First-principles data

Crystal, Space group, Functional, Calculated E_gap [eV], measured
rhombohedral Na2Ba2HgPo2Te, "R-3m, rhombohedral", DFT-HSE06, 1.6, -
monoclinic PbGaF7, "C2/m, monoclinic", DD-r2SCANH with spin-orbit coupling, 5.9, -
orthorhombic Mg22SnTe24, "Amm2, orthorhombic", DFT-r2SCAN, 1.1, -
orthorhombic GdSn22SbO48, "Cmm2, orthorhombic", DFT-r2SCAN, 1.8, -
rhombohedral Zn2TiO4, "R-3, rhombohedral", DFT-HSE06, 5.1, "Zn2TiO4 (cubic inverse spinel, Fd-3m): optical gap = 3.44 eV (direct Tauc plot, phase assigned within multiphase powder, diffuse reflectance Tauc plot)"
monoclinic Na3BO3, "P21/c, monoclinic", DD-RSH-CAM, 7.9, -
cubic CsAu, "Pm-3m, cubic", DFT-HSE06, 1.1, "optical gap = 2.5 eV (strong excitonic absorption threshold, weaker absorption at lower energies, optical absorption)"
V2O5, P42/m, DFT-HSE06, 3.8, V2O5 (Pmmn): band gap = 2.34 eV